Calculated properties

* a layer of atomic O on the Si/Ti-terminated TiSi(210) surface, axes b < c < a, 10.3 O atoms/nm²: RPBE on rescaled rev-vdW-DF2 geometries (remark: the same calculation in rev-vdW-DF2 missed its lab check on pure metals) mean E_ads per O from H₂O(g) with release of H₂(g), negative for exothermic adsorption -1.04 eV
* layer of atomically adsorbed O on the Ti₅Si₃(0001) face terminated by both Si and Ti, O coverage of 4.2 atoms/nm²: BEEF-vdW on rescaled rev-vdW-DF2 geometries (remark: the same calculation in rev-vdW-DF2 missed its lab check on pure metals) mean E_ads per O from H₂O(g) with release of H₂(g), negative for exothermic adsorption -2.04 eV